Relaxed structures from a DFT study of interstitial H near the interface of HfO2/SiO2 on Si(001)

They can include metastable forms and reference structures, such as a clean host or a free molecule. Learned potentials proposed many of the starting structures, and made any amorphous part.

A periodic cell (H5Hf33O130Si122, charge +1), relaxed in r2SCAN:
290
Lattice="10.8885 0 0 0 10.8885 0 1.0762 -0.3654 37.9438" pbc="T T T"
O 2.883 2.727 0.097
O 8.355 8.125 0.192
Si 4.061 3.854 0.277
Si 9.499 9.282 0.272
Si 1.622 1.736 0.421
Si 2.034 7.057 0.372
Si 4.133 9.389 0.413
Si 7.537 1.803 0.581
Si 9.202 3.593 0.61
Si 7.244 6.993 0.557
Si 0.278 8.158 1.546
Si 2.858 0.055 1.611
Si 8.518 0.03 1.722
Si 5.7 2.79 1.653
Si 3.059 5.469 1.71
Si 0.133 2.78 1.848
Si 8.348 5.394 1.828
Si 5.659 8.218 1.762
Si 4.298 1.386 2.976
Si 9.825 6.808 3.012
Si 1.561 9.541 3.003
Si 1.592 4.169 3.069
Si 4.369 6.81 3.129
Si 7.065 9.591 3.059
Si 9.817 1.31 3.195
Si 6.951 4.111 3.168
Si 5.658 0.042 4.391
Si 2.955 2.748 4.376
Si 8.377 2.715 4.445
Si 0.252 5.5 4.448
Si 2.941 8.197 4.389
Si 8.434 8.178 4.376
Si 0.286 -0.04 4.495
Si 5.67 5.477 4.539
Si 1.634 1.383 5.792
Si 7.009 1.376 5.79
Si 4.276 4.09 5.805
Si 9.761 4.102 5.777
Si 7.084 6.847 5.808
Si 1.599 6.857 5.791
Si 9.763 9.511 5.8
Si 4.313 9.552 5.766
Si 8.388 0.007 7.119
Si 0.239 2.738 7.135
Si 5.662 2.742 7.143
Si 2.937 5.481 7.141
Si 5.688 8.201 7.141
Si 2.978 0.027 7.162
Si 8.419 5.46 7.166
Si 0.232 8.171 7.167
Si 4.34 1.389 8.527
Si 9.742 1.371 8.482
Si 1.586 4.125 8.496
Si 7.023 4.094 8.502
Si 4.32 6.819 8.498
Si 9.768 6.819 8.54
Si 1.595 9.539 8.504
Si 7.052 9.557 8.509
Si 11.08 -0.012 9.836
Si 2.978 2.793 9.84
Si 5.717 0.034 9.873
Si 8.369 2.717 9.856
Si 5.673 5.456 9.868
Si 11.121 5.453 9.888
Si 2.973 8.189 9.862
Si 8.391 8.187 9.883
Si 1.585 1.39 11.079
Si 9.704 4.095 11.198
Si 1.605 6.83 11.224
Si 7.012 6.828 11.229
Si 4.375 9.546 11.202
Si 7.048 1.368 11.292
Si 4.339 4.114 11.278
Si 9.727 9.546 11.274
Si 2.989 0.095 12.409
Si 11.08 2.665 12.434
Si 2.984 5.522 12.61
Si 8.362 5.473 12.58
Si 5.699 8.192 12.637
Si 11.129 8.182 12.587
Si 8.348 -0.03 12.703
Si 5.697 2.736 12.664
Si 1.544 4.049 13.715
Si 1.688 9.616 13.753
Si 4.299 1.32 13.943
Si 9.805 1.335 13.931
Si 9.751 6.825 13.945
Si 7.034 4.132 14.03
Si 4.271 6.927 14.051
Si 7.016 9.493 14.164
Si 2.636 2.523 15.068
Si 10.957 5.191 15.083
Si 0.575 0.192 15.169
Si 8.749 2.982 15.187
Si 3.294 8.777 15.229
Si 5.866 5.773 15.311
Si 5.108 10.407 15.255
Si 8.249 7.856 15.465
O 1.585 1.396 15.627
O 9.865 4.091 15.698
O 7.071 6.772 15.783
H 0.862 5.814 16.166
O 3.061 3.35 16.405
O 8.181 2.203 16.512
O 11.206 10.249 16.568
H 5.383 -0.05 16.657
O 5.119 5.408 16.717
O 2.496 8.645 16.695
O 8.912 8.118 16.959
Si 1.288 9.358 17.533
Si 2.587 3.396 17.947
O 6.462 3.543 17.913
Si 7.856 2.723 18.003
O 10.024 5.923 17.985
O 1.061 3.982 18.08
Si 5.304 4.651 18.117
Si 9.788 7.515 18.189
O 11.227 8.251 18.239
O 9.212 3.483 18.517
O 2.68 1.909 18.557
O 3.817 4.225 18.642
Si 10.493 4.505 18.631
O 1.967 10.261 18.697
O 7.462 1.496 18.957
O 5.937 5.579 19.293
Si 2.063 0.772 19.501
O 9.005 7.742 19.631
O 11.45 1.294 19.873
O 6.668 10.072 19.974
Si 7.534 0.548 20.241
O 10.715 4.761 20.21
O 9.126 0.256 20.454
Si 6.363 5.186 20.802
O 2.924 0.599 20.859
Si 10.394 1.042 21.04
O 7.81 4.543 21.101
Si 9.185 7.994 21.221
Hf 5.984 8.796 21.283
O 5.263 4.15 21.435
O 6.349 6.657 21.514
O 7.064 1.22 21.63
O 10.336 8.97 21.608
O 3.235 5.761 21.664
Hf 9.707 4.474 21.803
O 10.027 2.423 21.895
O 4.135 8.237 21.91
O 7.831 8.56 22.043
O 9.317 6.588 22.087
O 2.814 3.152 22.163
Si 3.865 4.364 22.183
O 1.531 7.702 22.152
O 11.069 0.299 22.322
Si 2.994 7.186 22.37
O 5.391 10.27 22.557
Hf 3.115 1.043 22.761
O 11.271 4.822 23.146
Hf 0.682 9.245 23.118
Hf 7.559 6.632 23.313
O 2.576 9.966 23.286
Hf 6.557 0.853 23.504
O 4.875 1.954 23.56
O 1.577 1.824 23.75
O 3.821 4.589 23.848
O 6.444 5.005 23.818
Hf 10.42 1.552 23.933
O 8.39 1.99 23.995
O 8.837 4.872 23.953
O 3.323 7.197 24.05
O 5.861 7.607 24.048
Hf 4.429 9.189 24.102
Hf 1.823 3.837 24.168
Hf 10.412 6.046 24.712
O 11.445 7.841 24.663
O 10.612 10.611 24.718
O 8.703 7.458 24.779
O 6.207 10.148 24.87
Hf 7.485 3.612 24.985
Hf 5.012 5.924 24.975
O 3.703 0.342 25.066
O 10.973 3.078 25.259
O 6.554 1.675 25.528
O 1.353 5.487 25.466
Hf 4.515 2.209 25.689
O 2.691 3.022 25.91
O 5.572 4.016 25.935
Hf 2.143 7.319 26
O 3.698 8.776 26.016
O 6.671 6.288 26.326
O 3.746 6.02 26.517
O 8.586 9.767 26.515
O 9.759 5.996 26.594
Hf 6.808 -0.235 26.72
O 1.434 0.777 26.85
Hf 8.272 7.592 26.76
Hf 10.513 10.412 26.762
O 7.97 3.765 26.893
O 1.27 9.122 26.866
Hf 3.01 10.48 26.888
O 9.901 1.447 27.013
Hf 0.922 2.716 27.139
O 4.656 0.926 27.352
O 6.449 8.842 27.538
Hf 6.474 4.934 27.871
O 9.96 7.941 28.001
O 1.928 6.904 28.069
O 7.23 1.142 28.172
O 10.353 3.914 28.22
Hf 8.836 2.504 28.302
O 2.195 3.807 28.33
O 4.87 3.699 28.462
Hf 3.361 5.474 28.5
O 8.001 6.164 28.55
Hf 9.935 5.87 28.711
O 5.204 6.413 28.862
O 2.766 9.72 28.866
O 10.6 10.325 28.854
Hf 11.707 8.504 28.96
Hf 5.551 1.885 29.17
O 0.88 1.867 29.344
O 7.263 3.466 29.399
Hf 5.734 8.365 29.369
O 5.376 10.515 29.657
O 3.691 1.526 29.905
O 11.048 6.923 30.102
O 9.226 1.868 30.244
Hf 2.308 2.974 30.195
O 7.391 8.278 30.297
O 2.912 5.1 30.402
Hf 3.576 10.379 30.521
Hf 10.889 0.463 30.561
O 9.424 4.668 30.823
O 4.407 8.508 30.92
O 0.906 9.364 30.869
O 5.825 2.498 31.238
Hf 7.984 3.115 31.305
O 1.887 0.874 31.593
O 0.993 3.716 31.627
Si 7.74 8.436 31.861
Si 10.516 4.51 31.999
O 3.447 3.359 32.104
O 9.18 7.847 32.135
Hf 11.159 7.877 32.135
O 2.356 7.188 32.227
O 9.874 0.095 32.262
O 7.465 9.952 32.314
Si 4.768 2.535 32.482
O 6.983 4.716 32.471
Hf 2.436 5.161 32.461
O 7.798 1.682 32.623
O 11.189 5.819 32.647
O 6.57 7.572 32.661
O 3.085 9.823 32.695
O 4.204 1.055 32.84
Si 8.415 0.23 32.94
Si 2.661 0.468 32.987
O 4.734 6.004 33.032
Hf 3.956 7.978 32.959
O 9.755 3.558 33.099
H 6.569 4.05 33.117
Si 6.343 6.067 33.24
O 5.436 3.231 33.824
O 11.176 8.713 33.926
O 1.865 0.798 34.311
O 2.429 5.213 34.415
O 8.277 0.062 34.558
O 7.124 5.981 34.639
Si 9.958 3.442 34.765
O 3.342 7.652 34.813
O 11.49 2.902 35.099
O 3.477 2.518 35.292
O 8.75 2.516 35.27
O 9.582 4.93 35.266
O 9.244 7.502 35.27
Si 5.1 2.746 35.398
Si 10.75 8.154 35.379
O 6.188 1.524 35.52
Si 1.933 1.959 35.458
Si 2.411 6.458 35.454
Si 7.81 1.222 35.588
Si 8.485 6.106 35.556
O 11.784 6.96 35.725
O 5.453 3.789 36.592
O 10.835 9.238 36.609
O 1.872 1.265 36.912
O 2.867 5.901 36.904
O 7.891 5.99 37.049
O 8.165 0.772 37.079
H 5.862 9.593 37.145
H 10.737 3.665 37.217
O 4.136 7.883 37.863

A periodic cell (H5Hf33O130Si122, net moment 1 μB), relaxed in r2SCAN:
290
Lattice="10.8885 0 0 0 10.8885 0 1.0762 -0.3654 37.9438" pbc="T T T"
O 2.835 2.754 0.119
O 8.324 8.129 0.182
Si 9.489 9.259 0.242
Si 8.733 3.672 0.292
Si 4.044 3.847 0.265
Si 1.549 1.793 0.395
Si 2.024 7.045 0.358
Si 4.084 9.423 0.407
Si 7.192 7.006 0.482
Si 7.459 1.682 0.556
Si 0.26 8.138 1.524
Si 2.79 0.087 1.605
Si 5.661 2.744 1.635
Si 8.507 -0.017 1.705
Si 3.053 5.464 1.704
Si 5.624 8.23 1.733
Si 8.313 5.415 1.795
Si 0.107 2.829 1.873
Si 4.258 1.378 2.977
Si 9.813 6.79 2.99
Si 1.519 9.544 2.985
Si 7.048 9.566 3.047
Si 6.92 4.102 3.12
Si 1.596 4.164 3.076
Si 4.345 6.823 3.114
Si 9.767 1.337 3.151
Si 5.636 0.031 4.374
Si 2.946 2.743 4.393
Si 8.339 2.725 4.423
Si 0.237 5.492 4.44
Si 2.91 8.205 4.375
Si 8.414 8.156 4.364
Si 0.244 -0.023 4.464
Si 5.647 5.474 4.51
Si 1.603 1.378 5.779
Si 6.982 1.375 5.772
Si 4.267 4.095 5.803
Si 9.738 4.096 5.761
Si 7.063 6.83 5.794
Si 1.577 6.859 5.78
Si 4.29 9.548 5.754
Si 9.737 9.513 5.778
Si 8.362 0.005 7.103
Si 0.214 2.734 7.126
Si 5.646 2.74 7.138
Si 2.918 5.482 7.132
Si 5.667 8.192 7.127
Si 2.953 0.023 7.15
Si 8.399 5.452 7.157
Si 0.21 8.175 7.154
Si 4.315 1.389 8.515
Si 9.719 1.365 8.471
Si 1.564 4.123 8.484
Si 7.009 4.088 8.499
Si 4.301 6.816 8.491
Si 9.747 6.819 8.527
Si 1.575 9.537 8.496
Si 7.029 9.553 8.495
Si 11.06 -0.014 9.827
Si 2.957 2.792 9.832
Si 5.694 0.031 9.862
Si 8.353 2.711 9.852
Si 5.654 5.452 9.861
Si 11.1 5.452 9.879
Si 2.955 8.187 9.855
Si 8.37 8.185 9.873
Si 1.565 1.388 11.072
Si 9.688 4.092 11.194
Si 1.587 6.827 11.216
Si 6.993 6.824 11.223
Si 4.356 9.544 11.197
Si 7.028 1.363 11.285
Si 4.32 4.111 11.271
Si 9.708 9.543 11.265
Si 2.969 0.093 12.404
Si 11.064 2.663 12.433
Si 2.967 5.52 12.605
Si 8.343 5.467 12.577
Si 5.682 8.19 12.632
Si 11.112 8.179 12.58
Si 8.331 -0.034 12.697
Si 5.679 2.734 12.658
Si 1.532 4.047 13.713
Si 1.671 9.614 13.749
Si 4.282 1.317 13.936
Si 9.788 1.331 13.928
Si 9.736 6.821 13.936
Si 7.015 4.126 14.031
Si 4.255 6.926 14.048
Si 7.003 9.489 14.159
Si 2.624 2.523 15.07
Si 10.941 5.188 15.078
Si 0.559 0.189 15.168
Si 8.73 2.973 15.191
Si 3.279 8.778 15.226
Si 5.095 10.406 15.247
Si 5.849 5.771 15.313
Si 8.241 7.851 15.463
O 1.569 1.396 15.616
O 9.847 4.088 15.683
O 7.06 6.769 15.77
H 0.845 5.814 16.159
O 3.053 3.342 16.406
O 8.177 2.191 16.517
H 5.369 -0.049 16.648
O 11.197 10.251 16.567
O 5.103 5.418 16.719
O 2.487 8.653 16.691
O 8.91 8.109 16.95
Si 1.282 9.365 17.54
O 6.468 3.559 17.881
Si 7.852 2.727 18.01
Si 2.585 3.391 17.955
O 10.024 5.921 17.981
O 1.06 3.984 18.075
Si 5.306 4.658 18.121
Si 9.782 7.511 18.193
O 11.222 8.25 18.23
O 9.216 3.482 18.503
O 2.677 1.905 18.561
O 3.819 4.221 18.638
Si 10.494 4.505 18.643
O 1.963 10.267 18.697
O 7.435 1.516 18.97
O 5.943 5.583 19.289
Si 2.067 0.772 19.522
O 8.998 7.748 19.623
O 0.566 1.294 19.885
O 6.663 10.082 19.978
O 10.72 4.762 20.213
Si 7.529 0.556 20.252
O 9.127 0.271 20.426
Si 6.383 5.199 20.803
O 2.933 0.596 20.87
Si 10.387 1.047 21.048
O 7.826 4.542 21.075
Si 9.193 8.003 21.217
Hf 5.994 8.813 21.31
O 5.28 4.166 21.432
O 6.379 6.673 21.503
O 7.078 1.218 21.646
O 10.364 8.965 21.574
O 3.249 5.769 21.655
Hf 9.714 4.477 21.822
O 10.026 2.431 21.891
O 4.141 8.243 21.87
O 7.855 8.584 22.048
O 9.319 6.593 22.072
O 1.544 7.706 22.143
O 2.846 3.154 22.162
Si 3.884 4.377 22.186
O 11.037 0.292 22.329
Si 3.008 7.196 22.361
O 5.384 10.291 22.571
Hf 3.146 1.046 22.784
O 11.288 4.825 23.138
Hf 0.687 9.245 23.115
Hf 7.579 6.65 23.326
O 2.578 9.966 23.28
Hf 6.574 0.86 23.533
O 4.9 1.972 23.578
O 1.585 1.823 23.727
O 3.834 4.613 23.843
O 6.466 5.021 23.809
O 8.856 4.876 23.942
Hf 10.43 1.55 23.95
O 8.404 1.994 24
O 3.342 7.22 24.037
O 5.875 7.629 24.029
Hf 4.432 9.206 24.119
Hf 1.841 3.838 24.166
Hf 10.425 6.043 24.725
O 11.457 7.839 24.651
O 10.629 10.611 24.725
O 8.726 7.464 24.78
O 6.216 10.157 24.885
O 3.712 0.347 25.047
Hf 7.498 3.618 25.002
Hf 5.035 5.936 24.974
O 10.994 3.083 25.25
O 6.577 1.681 25.541
O 1.375 5.49 25.458
Hf 4.538 2.21 25.716
O 2.712 3.02 25.891
O 5.583 4.022 25.919
Hf 2.151 7.326 26
O 3.71 8.782 26.022
O 6.695 6.281 26.312
O 3.754 6.033 26.497
O 8.597 9.778 26.515
O 9.786 6.004 26.599
Hf 6.813 -0.237 26.751
O 1.45 0.783 26.838
Hf 8.293 7.594 26.775
Hf 10.516 10.429 26.78
O 7.991 3.765 26.895
O 1.274 9.128 26.859
Hf 3.014 10.483 26.895
O 9.918 1.461 27.024
Hf 0.932 2.722 27.148
O 4.685 0.896 27.343
O 6.488 8.823 27.545
Hf 6.504 4.922 27.879
O 9.967 7.952 28.012
O 1.938 6.91 28.06
O 7.261 1.14 28.184
O 10.384 3.921 28.191
O 2.234 3.797 28.31
Hf 8.87 2.504 28.369
O 4.899 3.672 28.438
Hf 3.371 5.477 28.481
O 8.018 6.177 28.534
Hf 9.95 5.862 28.741
O 5.216 6.393 28.834
O 2.766 9.728 28.855
O 10.613 10.341 28.864
Hf 0.829 8.52 28.967
Hf 5.591 1.887 29.195
O 0.917 1.874 29.336
O 7.292 3.478 29.393
Hf 5.753 8.332 29.373
O 5.403 10.492 29.648
O 3.721 1.515 29.887
O 11.065 6.944 30.103
Hf 2.347 2.976 30.192
O 9.273 1.891 30.263
O 7.37 8.186 30.346
O 2.901 5.119 30.369
Hf 3.599 10.371 30.509
Hf 10.892 0.497 30.575
O 9.53 4.679 30.722
O 4.395 8.477 30.875
O 0.917 9.37 30.874
O 5.841 2.516 31.225
Hf 7.921 3.252 31.385
O 1.935 0.868 31.594
O 1.044 3.699 31.64
Si 10.566 4.516 31.943
Si 7.701 8.406 31.912
O 3.49 3.387 32.062
O 7.069 4.937 32.067
Hf 11.157 7.876 32.126
O 2.386 7.22 32.246
O 9.165 7.857 32.184
O 9.868 0.094 32.263
O 7.447 9.96 32.254
Hf 2.504 5.192 32.448
Si 4.822 2.607 32.5
O 7.795 1.708 32.609
O 11.225 5.823 32.614
O 6.494 7.599 32.742
O 3.202 9.845 32.684
Si 8.388 0.242 32.893
O 4.252 1.123 32.87
O 4.716 5.952 32.925
Hf 4.049 7.96 32.943
Si 2.738 0.483 32.98
O 9.739 3.603 33.04
Si 6.365 5.947 33.079
O 5.434 3.325 33.831
O 11.197 8.72 33.919
O 1.918 0.782 34.304
O 2.443 5.205 34.41
O 8.215 0.028 34.51
O 7.164 5.849 34.499
Si 9.966 3.43 34.701
O 3.413 7.627 34.803
O 11.508 2.905 35.02
O 8.815 2.437 35.207
O 9.262 7.458 35.222
O 3.48 2.545 35.31
O 9.591 4.894 35.269
Si 10.756 8.133 35.347
Si 1.944 1.974 35.415
Si 5.108 2.8 35.357
Si 2.446 6.458 35.429
Si 7.794 1.208 35.532
O 6.189 1.571 35.494
Si 8.464 6.067 35.463
O 11.823 6.974 35.718
O 5.44 3.8 36.605
O 10.817 9.218 36.589
O 1.831 1.303 36.887
O 2.881 5.895 36.892
O 8.103 0.714 37.031
O 7.831 6.058 36.961
H 5.808 9.63 37.14
H 10.893 3.427 37.24
H 8.595 3.744 37.438
O 4.103 7.899 37.875

A periodic cell (H5Hf33O130Si122, net moment 1 μB), relaxed in r2SCAN:
290
Lattice="10.8885 0 0 0 10.8885 0 1.0762 -0.3654 37.9438" pbc="T T T"
O 2.902 2.748 0.024
O 8.338 8.087 0.125
Si 4.06 3.888 0.266
Si 9.466 9.266 0.264
Si 1.646 1.756 0.41
Si 2.015 7.065 0.383
Si 4.122 9.384 0.409
Si 7.533 1.812 0.582
Si 9.202 3.581 0.612
Si 7.231 6.981 0.58
Si 0.26 8.168 1.537
Si 2.857 0.066 1.594
Si 5.697 2.81 1.633
Si 8.505 0.026 1.704
Si 3.049 5.479 1.709
Si 0.146 2.778 1.835
Si 8.346 5.383 1.825
Si 5.647 8.217 1.757
Si 4.294 1.402 2.958
Si 9.815 6.813 3.005
Si 1.551 9.555 2.987
Si 1.588 4.17 3.067
Si 4.359 6.815 3.131
Si 7.062 9.589 3.052
Si 9.818 1.304 3.175
Si 6.938 4.115 3.164
Si 5.652 0.051 4.366
Si 8.372 2.71 4.403
Si 2.952 2.751 4.359
Si 0.244 5.505 4.433
Si 2.926 8.207 4.362
Si 8.428 8.178 4.361
Si 0.283 -0.036 4.478
Si 5.662 5.486 4.527
Si 9.749 4.098 5.75
Si 4.303 9.559 5.74
Si 1.631 1.387 5.774
Si 7.01 1.38 5.764
Si 4.271 4.093 5.79
Si 1.594 6.865 5.77
Si 7.079 6.852 5.794
Si 9.76 9.512 5.781
Si 2.972 0.031 7.137
Si 8.383 0.011 7.089
Si 0.232 2.742 7.105
Si 5.662 2.742 7.114
Si 2.931 5.486 7.113
Si 8.414 5.459 7.138
Si 0.228 8.172 7.144
Si 5.679 8.208 7.113
Si 4.336 1.393 8.501
Si 9.735 1.376 8.454
Si 1.579 4.129 8.468
Si 7.019 4.095 8.477
Si 4.313 6.825 8.472
Si 9.762 6.82 8.515
Si 1.591 9.542 8.481
Si 7.046 9.561 8.481
Si 5.712 0.037 9.846
Si 11.074 -0.008 9.806
Si 8.365 2.72 9.829
Si 2.971 2.797 9.809
Si 5.666 5.46 9.838
Si 2.969 8.192 9.836
Si 11.115 5.455 9.862
Si 8.384 8.189 9.852
Si 1.579 1.393 11.052
Si 4.332 4.117 11.25
Si 9.7 4.097 11.176
Si 1.601 6.832 11.199
Si 7.006 6.829 11.203
Si 4.371 9.548 11.18
Si 9.722 9.548 11.246
Si 7.045 1.371 11.267
Si 2.982 0.098 12.382
Si 11.076 2.667 12.412
Si 5.691 2.74 12.636
Si 2.979 5.523 12.586
Si 8.356 5.474 12.555
Si 5.695 8.191 12.613
Si 11.123 8.185 12.56
Si 8.345 -0.028 12.677
Si 1.541 4.051 13.697
Si 1.683 9.619 13.73
Si 4.293 1.325 13.915
Si 9.8 1.337 13.912
Si 9.746 6.827 13.921
Si 7.028 4.132 14.009
Si 4.267 6.927 14.033
Si 7.015 9.493 14.14
Si 0.571 0.195 15.148
Si 2.633 2.525 15.05
Si 10.948 5.19 15.06
Si 8.741 2.981 15.172
Si 3.291 8.782 15.206
Si 5.105 10.411 15.225
Si 5.865 5.773 15.294
Si 8.248 7.856 15.447
O 1.582 1.397 15.611
O 9.856 4.093 15.684
O 7.07 6.773 15.768
H 0.847 5.814 16.149
O 3.06 3.341 16.397
O 8.179 2.207 16.506
H 5.378 -0.047 16.628
O 11.205 10.257 16.555
O 5.13 5.405 16.71
O 2.498 8.657 16.679
O 8.911 8.112 16.948
Si 1.289 9.367 17.517
Si 2.59 3.395 17.939
O 6.468 3.541 17.921
Si 7.862 2.722 18
O 10.028 5.927 17.993
O 1.066 3.987 18.077
Si 5.311 4.653 18.113
Si 9.79 7.52 18.182
O 11.228 8.259 18.225
O 9.219 3.483 18.51
O 2.677 1.914 18.565
O 3.822 4.225 18.631
Si 10.498 4.505 18.632
O 1.966 10.267 18.689
O 7.475 1.497 18.963
O 5.937 5.58 19.294
Si 2.063 0.771 19.504
O 9.013 7.753 19.629
O 11.447 1.286 19.88
O 6.663 10.08 19.987
O 10.719 4.752 20.213
Si 7.532 0.554 20.254
O 9.123 0.253 20.47
Si 6.37 5.187 20.802
O 2.922 0.598 20.864
Si 10.394 1.038 21.051
O 7.817 4.54 21.097
Si 9.19 7.994 21.222
Hf 5.99 8.798 21.297
O 5.27 4.154 21.441
O 6.358 6.656 21.518
O 7.063 1.224 21.644
O 10.345 8.963 21.618
O 3.242 5.764 21.673
Hf 9.713 4.473 21.811
O 10.029 2.421 21.902
O 4.14 8.239 21.911
O 7.84 8.561 22.048
O 9.317 6.583 22.083
O 2.828 3.153 22.171
Si 3.875 4.368 22.193
O 1.539 7.704 22.162
O 11.067 0.294 22.332
Si 3.002 7.189 22.381
O 5.404 10.266 22.578
Hf 3.125 1.043 22.77
Hf 0.687 9.244 23.131
O 11.277 4.819 23.151
Hf 7.566 6.629 23.323
O 2.583 9.967 23.294
Hf 6.568 0.852 23.526
O 4.884 1.948 23.578
O 1.583 1.823 23.749
O 6.454 5.004 23.834
Hf 10.426 1.551 23.943
O 3.83 4.596 23.856
O 8.397 1.986 24.009
O 8.845 4.868 23.959
O 3.33 7.204 24.059
O 5.868 7.608 24.054
Hf 4.433 9.193 24.123
Hf 1.833 3.836 24.175
Hf 10.414 6.041 24.728
O 11.448 7.839 24.671
O 10.624 10.616 24.734
O 8.708 7.453 24.787
O 6.205 10.148 24.901
Hf 7.494 3.608 25.015
Hf 5.023 5.924 24.99
O 3.704 0.337 25.081
O 10.981 3.074 25.262
O 6.564 1.675 25.545
O 1.36 5.485 25.473
Hf 4.522 2.2 25.71
O 2.699 3.02 25.911
O 5.576 4.014 25.948
Hf 2.142 7.32 26.014
O 3.703 8.771 26.036
O 6.675 6.285 26.339
O 3.743 6.02 26.521
O 8.594 9.774 26.52
O 9.77 6.001 26.609
Hf 6.811 -0.238 26.756
Hf 8.282 7.59 26.778
Hf 10.513 10.428 26.784
O 1.444 0.778 26.866
O 7.977 3.76 26.918
O 1.268 9.124 26.881
Hf 3.015 10.476 26.908
O 9.91 1.457 27.047
Hf 0.922 2.717 27.151
O 4.678 0.909 27.368
O 6.499 8.829 27.588
Hf 6.487 4.922 27.889
O 9.954 7.945 28.028
O 1.919 6.9 28.078
O 7.248 1.141 28.198
O 10.373 3.918 28.209
O 2.216 3.788 28.332
Hf 8.858 2.505 28.378
O 4.88 3.687 28.474
Hf 3.355 5.469 28.5
O 8.003 6.171 28.555
Hf 9.935 5.859 28.743
O 5.194 6.4 28.864
O 2.77 9.709 28.883
O 10.599 10.334 28.877
Hf 11.704 8.512 28.977
Hf 5.574 1.892 29.195
O 0.893 1.865 29.36
O 7.273 3.469 29.419
Hf 5.741 8.327 29.402
O 5.397 10.487 29.682
O 3.71 1.509 29.91
O 11.047 6.935 30.12
Hf 2.328 2.962 30.203
O 9.248 1.884 30.287
O 2.882 5.11 30.397
O 7.314 8.125 30.437
Hf 3.594 10.37 30.53
Hf 10.871 0.482 30.587
O 9.494 4.658 30.749
O 4.404 8.477 30.936
O 0.895 9.361 30.889
O 5.818 2.541 31.248
Hf 7.913 3.204 31.395
O 1.912 0.861 31.608
O 1.016 3.683 31.649
Si 10.535 4.492 31.959
Si 7.696 8.362 31.983
O 3.456 3.371 32.097
Hf 11.141 7.863 32.131
O 7.136 4.91 32.22
O 9.159 7.809 32.215
O 9.839 0.07 32.274
O 2.346 7.205 32.263
O 7.431 9.905 32.351
Si 4.795 2.596 32.52
Hf 2.449 5.164 32.461
O 7.759 1.665 32.612
O 11.195 5.8 32.631
O 3.155 9.838 32.713
Si 8.374 0.217 32.937
O 4.232 1.103 32.874
O 4.679 5.937 32.93
O 6.553 7.534 32.89
Si 2.706 0.483 32.997
Hf 3.97 7.972 32.976
O 9.734 3.559 33.062
Si 6.291 5.913 33.083
O 5.416 3.308 33.855
O 11.157 8.726 33.921
O 1.887 0.774 34.318
O 2.415 5.194 34.423
O 8.231 0.064 34.56
Si 9.95 3.397 34.721
O 6.984 5.755 34.724
O 3.364 7.606 34.825
O 11.469 2.862 35.067
O 8.718 2.52 35.241
O 9.6 4.9 35.239
O 9.206 7.468 35.215
O 3.449 2.543 35.299
Si 5.071 2.773 35.385
H 6.415 5.306 35.396
Si 10.732 8.156 35.358
O 6.154 1.551 35.538
Si 1.926 1.942 35.458
Si 2.391 6.438 35.458
Si 7.773 1.228 35.587
Si 8.556 6.062 35.6
O 11.756 6.951 35.694
O 5.453 3.873 36.547
O 10.789 9.224 36.59
O 1.868 1.259 36.913
O 2.826 5.899 36.917
O 7.868 5.958 37.038
O 8.147 0.788 37.073
H 5.855 9.577 37.136
H 10.727 3.664 37.216
O 4.13 7.873 37.843
